First-principles data

| crystal | system | method | remark | result |
|---|---|---|---|---|
| amorphous In-Ga-Zn oxide (In:Ga:Zn = 3:1:1) | In atom (bonded to 6 O at 2.05 to 2.45 Å), defect-free, quenched sample 2 | LAK on r2SCAN geometries | such values missed their lab check, which had only other elements; a learned potential made the glass | ¹¹⁵In NQCC (C_Q) 268 MHz |
| amorphous In-Ga-Zn-O (In:Ga:Zn = 3:1:2) | In atom (bonded to 5 O at 2.05 to 2.32 Å), defect-free, melt-quenched sample 1 | r2SCAN with semicore states | such values missed their lab check, which had only other elements; a learned potential made the glass | ¹¹⁵In NQCC (C_Q) -459 MHz |
| a-InGaZnO₄ (cooling rate 270 K/ps) | In atom (bonded to 6 O; 2.52 Å from the defect) at interstitial H (charge -1; as a hydroxyl; nearest metals Ga at 2.4 Å, In at 2.5 Å, Zn at 2.5 Å, In at 2.8 Å and In at 2.8 Å) | LAK on r2SCAN geometries | such values missed their lab check, which had only other elements; a learned potential made the glass; metals trap two of the electrons, and in HSE06 such forms are almost never as stable as charge +1; includes a lasting rearrangement of the glass | ¹¹⁵In NQCC (C_Q) -134 MHz |
| amorphous In2O3 | In atom (bonded to 5 O at 2.06 to 2.28 Å) (the higher in coupling of 2 such), defect-free, quenched sample 4 | r2SCAN with semicore states | such values missed their lab check, which had only other elements; a learned potential made the glass | ¹¹⁵In NQCC (C_Q) 282 MHz |
| a-In-Ga-O (cation ratio In:Ga = 1:1) | In atom (bonded to 6 O; 3.51 Å from the defect) at interstitial H (charge -1; as a hydroxyl; nearest metals Ga at 2.5 Å, In at 2.6 Å, In at 2.8 Å, In at 2.9 Å and In at 3.0 Å) | LAK on r2SCAN geometries | such values missed their lab check, which had only other elements; a learned potential made the glass; metals trap two of the electrons, and in HSE06 such forms are almost never as stable as charge +1; includes a lasting rearrangement of the glass | ¹¹⁵In NQCC (C_Q) 157 MHz |
| amorphous In-Zn oxide (In:Zn = 5:1) | In atom (bonded to 5 O; to 6 O without the defect; 2.44 Å from the defect) at interstitial H (charge -1; as a hydroxyl; nearest metals In at 2.4 Å, In at 2.7 Å, In at 2.7 Å, In at 2.7 Å and In at 2.8 Å) | HSE06 on r2SCAN geometries | such values missed their lab check, which had only other elements; a learned potential made the glass; it may ionize in a larger cell; metals trap two of the electrons, and in HSE06 such forms are almost never as stable as charge +1 | ¹¹⁵In NQCC (C_Q) -288 MHz |
| amorphous In-Ga-Zn oxide (In:Ga:Zn = 5:1:3) | In atom (with a share of the trapped electrons; neighbours O at 2.12, 2.13, 2.14 and 2.19 Å; nearest metal In at 3.02 Å; 1.69 Å from the defect) at an O vacancy (charge 0; the missing O was bonded to 4 In; nearest metals In at 1.7 Å, In at 1.9 Å, In at 2.1 Å, In at 2.6 Å and Zn at 3.2 Å) | DFT-r2SCAN | such values missed their lab check, which had only other elements; a learned potential made the glass; it may ionize in a larger cell | ¹¹⁵In NQCC (C_Q) 114 MHz; EFG asymmetry parameter η 0.09 |
| amorphous In-Ga-Zn-O (In:Ga:Zn = 2:1:1) | In atom (bonded to 5 O; 3.80 Å from the defect) at interstitial H (charge +1; as a hydroxyl; nearest metals In at 2.6 Å, In at 2.8 Å, Ga at 2.8 Å, In at 2.9 Å and Ga at 3.1 Å) | DFT-r2SCAN | such values missed their lab check, which had only other elements; a learned potential made the glass | ¹¹⁵In NQCC (C_Q) 282 MHz; EFG asymmetry parameter η 0.09 |
| a-In-Zn-O (cation ratio In:Zn = 1:3) | In atom (bonded to 6 O; 3.13 Å from the defect) at interstitial H (charge -1; as H on metal; nearest metals Zn at 1.6 Å, Zn at 1.9 Å, In at 2.9 Å, Zn at 3.0 Å and Zn at 3.0 Å) | DFT-r2SCAN | such values missed their lab check, which had only other elements; a learned potential made the glass; usually not the lowest form at this charge | ¹¹⁵In NQCC (C_Q) 236 MHz; EFG asymmetry parameter η 0.27 |
| amorphous In-Ga-Zn-O (In:Ga:Zn = 5:1:6) | In atom (bonded to 5 O; to 4 O without the defect; 2.61 Å from the defect) at interstitial H (charge -1; as a hydroxyl; nearest metals Zn at 2.3 Å, Zn at 2.3 Å, Zn at 2.5 Å, In at 2.6 Å and Ga at 2.7 Å) | LAK on r2SCAN geometries | such values missed their lab check, which had only other elements; a learned potential made the glass; it may ionize in a larger cell; metals trap two of the electrons, and in HSE06 such forms are almost never as stable as charge +1; includes a lasting rearrangement of the glass; the sign means little, as η is near 1 | ¹¹⁵In NQCC (C_Q) 163 MHz |
| a-In-Ga-O (cation ratio In:Ga = 3:1) | In atom (bonded to 5 O at 2.05 to 2.14 Å), defect-free, melt-quenched sample 1 | LAK on r2SCAN geometries | such values missed their lab check, which had only other elements; a learned potential made the glass | ¹¹⁵In NQCC (C_Q) -59 MHz |
| amorphous In-Ga-Zn oxide (In:Ga:Zn = 10:1:1) | In atom (bonded to 5 O; 3.34 Å from the defect) at an O vacancy holding one H (charge -1; as H on metal; the missing O was bonded to 4 In; nearest metals In at 1.7 Å, In at 1.9 Å, In at 2.2 Å, In at 3.1 Å and In at 3.7 Å) | DFT-r2SCAN | such values missed their lab check, which had only other elements; a learned potential made the glass; it may ionize in a larger cell; metals trap two of the electrons, and in HSE06 such forms are almost never as stable as charge +1 | ¹¹⁵In NQCC (C_Q) -213 MHz; EFG asymmetry parameter η 0.40 |
| amorphous In-Ga-Zn-O (In:Ga:Zn = 1:1:2) | In atom (bonded to 5 O at 2.09 to 2.19 Å), defect-free, melt-quenched sample 5 | HSE06 on r2SCAN geometries | such values missed their lab check, which had only other elements; a learned potential made the glass | ¹¹⁵In NQCC (C_Q) 225 MHz |
| amorphous In-Ga-Zn oxide (In:Ga:Zn = 2:1:2) | In atom (bonded to 5 O at 2.10 to 2.28 Å), defect-free, quenched sample 2 | r2SCAN with semicore states | such values missed their lab check, which had only other elements; a learned potential made the glass | ¹¹⁵In NQCC (C_Q) -193 MHz |
| amorphous In-Zn oxide (In:Zn = 1:1) | In atom (bonded to 5 O at 2.08 to 2.33 Å), defect-free, quenched sample 3 | HSE06 on r2SCAN geometries | such values missed their lab check, which had only other elements; a learned potential made the glass; the sign means little, as η is near 1 | ¹¹⁵In NQCC (C_Q) -301 MHz |
| a-In-Zn-O (cation ratio In:Zn = 2:1) | In atom (bonded to 6 O; 3.78 Å from the defect) at an O vacancy holding two H (charge +2; as one H on metal and a hydroxyl; the missing O was bonded to 2 In and 2 Zn; nearest metals In at 2.0 Å, Zn at 2.1 Å, In at 2.7 Å, Zn at 3.3 Å and Zn at 3.4 Å) | DFT-r2SCAN | such values missed their lab check, which had only other elements; a learned potential made the glass | ¹¹⁵In NQCC (C_Q) -173 MHz; EFG asymmetry parameter η 0.80 |
| a-In-Ga-O (cation ratio In:Ga = 2:1) | In atom (bonded to 6 O; 3.75 Å from the defect) at an O vacancy holding two H (charge 0; as two H on metals; the missing O was bonded to 3 In and 1 Ga; nearest metals Ga at 1.9 Å, In at 2.2 Å, In at 2.3 Å, In at 2.5 Å and In at 3.4 Å) | LAK on r2SCAN geometries | such values missed their lab check, which had only other elements; a learned potential made the glass | ¹¹⁵In NQCC (C_Q) 126 MHz |
| amorphous In-Ga-Zn-O (In:Ga:Zn = 4:1:1) | In atom (bonded to 4 O; 2.72 Å from the defect) at interstitial H (charge +1; as a hydroxyl; nearest metals In at 2.6 Å, In at 2.6 Å, In at 2.7 Å, In at 3.2 Å and In at 3.5 Å) | HSE06 on r2SCAN geometries | such values missed their lab check, which had only other elements; a learned potential made the glass; the structure isn't a minimum in HSE06 | ¹¹⁵In NQCC (C_Q) 231 MHz |